Calculated properties

Formula, Symmetry, Case, Theory, Calculated VBM–CBM gap [eV], observed
Sc₃SbTe₂, "Immm, No. 71", -, DFT-LDA, 0.0, -
Ta₂ZnN₄, "Fd3̄m, No. 227", -, HSE, 1.2, -
wurtzite ZnS, -, +2.25% [11̄00] uniaxial strain, SCAN0, 4.3, "unstrained ZnS (2H, P63mc): band gap = 3.91 eV (2 K, gap at Gamma)"
Cd4MgZnSe5Te, Cm, "-3% biaxial strain in the (001) plane, other dimensions held", r2SCAN0+SOC, 2.6, -